* cubic NiO [Fm-3m, #225], start: HSE06: G0W0 from HSE06 E_g (G0W0/HSE06) 5.00 eV, G0W0/HSE06 lowest spin-allowed direct bandgap 5.37 eV, splitting between majority- and minority-spin conduction band edges in HSE06-based G0W0 0.00 eV, valence band edge spin splitting (HSE06+G0W0) 0.00 eV; vs lab value: band gap 3.6 eV (direct)